DFT results

- GaBi2 (I4/mmm): MACE-MPA-0 (machine-learned potential) shear modulus (VRH average) 5.27 GPa, Hill-averaged Young's modulus 15.27 GPa, elastic modulus C11 50.85 GPa, elastic modulus C12 49.68 GPa, elastic modulus C13 49.00 GPa, elastic modulus C33 58.18 GPa
- UO2Br (Cmcm), atomically thin sheet, number of layers: 2: TASK CBM depth below vacuum 6.00 eV
- Ru2ZnO6 (P42/mnm): MACE-MPA-0 (machine-learned potential) (remark: without LO-TO splitting) highest optical phonon frequency at Γ 625 cm-1
- Au3SbBi2, (100) film, about 14 Å thick ({11-20} on the underlying hexagonal axes), with Sn for the outermost Bi: HISS calculated band gap 0.00 eV
- Cd2HgS2Se (Cmc21), gallium-for-mercury substitution, substituted fraction x = 1/6: r2SCAN meta-GGA lattice constant a 12.65 Å, unit cell dimension b 7.311 Å, unit-cell parameter c 6.911 Å, ⟨dNN⟩ (dopant site, 4-fold coordination) 2.398 Å, change in cell volume per atom -0.306 %
- CrRh5 (Cmmm): PBEsol+DMFT largest paramagnetic-state d-shell local moment at long times 1.375 Bohr magnetons, instantaneous d-shell moment (maximum over sites) 2.537 Bohr magnetons, mass enhancement m*/m 1.734
- Zr2Co2Sn (Cmmm), (110) surface, 3.7 Å film: DFT (PBEsol) WF 3.44 eV
- K4RuN6O12 (R-3), neutral vacancy on the oxygen sublattice (4-fold site), 46-atom cell, μi = μi(pure element): DFT (PBEsol) formation energy 2.55 eV
- Zr3Ti2S10 (C2/m), sheet, 1 layer: HSE06+D3(BJ) calculated minimum direct band gap 1.481 eV
- Li3TaO4 (C2/m), (010) surface, film thickness 4.6 Å: HISS+SOC CBM depth below vacuum 4.23 eV
- alpha-YSF (P4/nmm): HSE06 hybrid DFT calculated width of the largest electronic gap close to EF 2.237 eV, calculated energy separation between the highest filled and lowest empty states 2.237 eV
- Ti2In (Cmcm): r2SCAN+SOC N(E) within ~0.2 eV of EF 0.860 states/eV per atom